compound; symmetry; case; functional; remark; result; experimental value
Bi3Sb3Se4Te5; -; sheet; r²SCAN+rVV10; -; computed band gap 0.94 eV; -
Sn3S2Se3Te; -; Se-site As (As_Se) (site 2 of 3) in a sheet, 1 out of 9; PBE+D3; -; work function 5.64 eV; -
In2GaAlP4; R3m; neutral antisite Al on the In sublattice (Al_In) (site 2 of 2), 32 atoms per supercell; AM05; -; "computed widest gap near the Fermi level 1.025 eV; computed gap between filled and empty levels 1.025 eV"; undoped Al0.25Ga0.25In0.5P (alloy, F-43m): band gap 2.25 eV (disordered alloy, at direct-indirect crossover composition)
FeCoPtNi; P2/m; -; SevenNet-l3i5 (machine-learned potential); -; formation energy -0.06 eV/atom; -
orpiment (As2S3); P21/c; sheet, 1 layer; rev-vdW-DF2; -; ionization energy 5.95 eV; -
O3-type NaCrS2; -; S-site P (P_S), P doping level: 25%; SCAN; doubtful: the moment doesn't fit the electron count, so bands are partly filled on this k-mesh; "net spin moment of the cell 5.623 μB; largest spin moment on one atom 2.979 μB"; -
PtPdTe2S2; Pm; Br substituting for S (next to 2 Pd and 1 Pt), 1 in 8; PET-OMat-S (machine-learned potential); doubtful: it includes the strain energy of another functional's geometry; substitution energy -0.05 eV; -
Ti2HfCN2; I4/mmm; -; MACE-MPA-0 (machine-learned potential); without LO-TO splitting; highest zone-center phonon frequency 565 cm-1; -
alpha-CaF2; -; neutral Ca vacancy defect (Vac_Ca), 24 atoms per supercell; HSE06+D3(BJ); -; "computed widest gap near the Fermi level 8.363 eV; computed gap between filled and empty levels 0.000 eV; net spin moment of the cell 2 μB; largest spin moment on one atom 0.210 μB"; undoped CaF2 (Fm-3m): band gap 12.2 eV
thortveitite (Sc2Si2O7); C2/m; (110) surface, 10.1 Å film; r2SCAN meta-GGA; -; electron affinity 2.74 eV; -
In3PAs2; C2221; (110) facet, 5.7 Å thick; HSEsol; -; ionization energy 5.12 eV; -
BiSb3Se3Te3; Cm; two-dimensional structure, number of layers: 2; PBE+D3(BJ); -; cleavage energy 0.43 J/m2; -
Si5C2Ge3; Cm; (010) facet, 5.3 Å thick; r2SCAN meta-GGA; doubtful: the cell's symmetry or starting geometry may have kept it from a lower structure; work function 5.16 eV; -
demicheleite-(Cl) (BiSCl); -; S-site P (P_S), P doping level: 12.5%; r²SCAN+D3(BJ); -; "lattice constant a 7.757 Å; lattice constant b 3.994 Å; lattice constant c 10.01 Å; mean distance from the doped site to its 3 nearest neighbours 2.682 Å; change in volume per atom 0.304 %"; -
rock-salt ZnO; -; (001) facet, 19.2 Å thick; HSE06@PBE; -; ionization energy 6.53 eV; ZnO (P63mc): ionisation energy 7.3 eV (n-type, photoelectric emission)
Ge5Sn7; Pmm2; Ge-site As (As_Ge) (site 4 of 5), As doping level: 10%; DFT (PBEsol); -; "lattice constant a 4.365 Å; lattice constant b 4.435 Å; lattice constant c 18.47 Å; mean distance from the doped site to its 4 nearest neighbours 2.639 Å; change in volume per atom 0.614 %"; -
Fe2AsI; P4mm; two-dimensional structure, number of layers: 4; DFT-LDA; doubtful; work function 5.26 eV; -
Ni2Ge3; P-3m1; (10-10) facet, 7.0 Å thick; DFT (PBE); -; work function 4.42 eV; -
CrI2Cl; -; two-dimensional structure; r2SCAN meta-GGA; -; net magnetic moment 0.75 μB/atom; -
ZrTiSi2; Pmn21; (100) facet, 7.5 Å thick; DFT-LDA; -; work function 3.98 eV; -
TaMoN2; Pmm2; N-site O (O_N) (next to 2 Mo and 4 Ta), O doping level: 6.25%; r2SCAN meta-GGA; -; "lattice constant a 2.875 Å; lattice constant b 2.903 Å; lattice constant c 5.049 Å; mean distance from the doped site to its 6 nearest neighbours 2.271 Å; change in volume per atom 0.512 %"; -
WC-type MoN; P-6m2; (11-20) facet, 5.7 Å thick; r2SCAN meta-GGA; -; work function 4.46 eV; MoN (phase not stated): work function 5.33 eV (capacitor top electrode material)
La4CuNiO8; Cmmm; -; r2SCAN meta-GGA; -; computed band gap 0.00 eV; -
Sn2GeSeTe2; P3m1; -; PET-OMat-S (machine-learned potential); -; "shear modulus (Hill average) 16.08 GPa; Young's modulus (Hill average) 40.67 GPa; elastic constant C11 62.40 GPa; elastic constant C12 18.68 GPa; elastic constant C13 19.90 GPa; elastic constant C33 31.37 GPa"; -